{"formula": "Cu", "case": "Hf_Cu defect, 1/27 substitution", "xc": "GGA-PBEsol", "ΔE_sub [eV]": 0.4}
{"formula": "Hf1 O8 Sn3", "sg": "Pmmm, no. 47", "case": "N_O defect (site 3 of 4), 1/16 substitution", "xc": "GGA-PBE", "total spin magnetic moment of the cell [μB]": 0.999, "largest local spin magnetic moment μ_spin [μB]": 0.560}
{"formula": "ordered Hf0.8Zr0.2C", "sg": "C2/m, no. 12", "case": "Va_C^0 defect (next to 6 Hf), 30-atom supercell", "xc": "r2SCAN+rVV10", "DOS near EF (about ±0.4 eV) [states/eV per atom]": 0.149}
{"formula": "As1 Nb1 Si1(100) slab", "sg": "P4/nmm, no. 129", "case": "10.4-Å-thick slab", "xc": "r²SCAN", "surface energy per unit area [J m-2]": 2.0}
{"formula": "Ge4SSe2Te", "sg": "Pm", "xc": "r2SCAN+rVV10", "calculated largest Eg near the Fermi energy [eV]": 0.622, "calculated electronic gap between occupied and empty levels [eV]": 0.622}
{"formula": "ZrTiSi2", "sg": "Pmn21", "case": "(100) surface, 7.5 Å film", "xc": "LDA", "electron work function [eV]": 4.0}
{"formula": "Ga1 Mg1 O4 Sc1", "sg": "R3m, no. 160", "xc": "GGA-PBE", "calculated Eg^dir [eV]": 3.340}
{"formula": "Bi6 Pd4 Pt1 Ru1", "sg": "R-3, no. 148", "xc": "GGA-PBE", "calculated energy band gap [eV]": 0.0}